r2SCAN+rVV10 run on Si0.5Ge0.5(100)-(2×1), with one Cl on each dimer atom, etch step (*Si)SiCl3 + H(g) → *Si• + SiHCl3(g) (H• breaking the last Si-Si back bond; once the site has reacted with 2 Cl2), 1.22 nm² cell (remark: includes the strain of a crowded layer; one random arrangement of the alloy; the saddle covers only part of the step) finished: ΔZPE of activation from the adsorbed state = 0.04 eV, zero-point correction to the apparent activation barrier, measured from the separated reactants = 0.06 eV